First-principles data

compound; space group; system; method; e²qQ/h for ²⁵Mg [MHz]; integrated spin magnetization in the atom's Voronoi volume [electrons]
MgO; Fm-3m; F on O's site next to Ti on Mg's site, charge 0, spin 3/2, about Cs symmetry, nucleus: Mg with 5 O at 2.03 to 2.13 Å, 2.93 Å from the atom with the most spin, mean of 2 alike; DD-PBE0 on HSE06 geometries; 4.93; 0.090